| Compound | Symmetry | Theory | Result | observed |
|---|---|---|---|---|
| orthorhombic Cu$_{2}$RbS$_{4}$V | Ama2, orthorhombic | DFT (r2SCAN) | density 3.54 g/cm³; energy relative to competing phases -19 meV/atom; energy of cohesion 4.11 eV per atom | - |
| scheelite-type HfO$_{4}$Si | I4$_{1}$/a, tetragonal | PBE0 | formation energy from the elements -3.24 eV per atom | HfO4Si (hafnon (zircon structure), I41/amd): formation enthalpy = -2050.6 kJ/mol (298 K, drop solution calorimetry) |
| rhombohedral Al(SeO$_{3}$)Br·6H$_{2}$O | R3, rhombohedral | DFT (r2SCAN) | net magnetization 0.00 Bohr magnetons per atom | - |
| orthorhombic MnOs | Pmma, orthorhombic | DFT (r2SCAN) | density 15.15 g/cm³; energy of cohesion 5.73 eV per atom; density of states at the Fermi level 0.66 per eV per atom | - |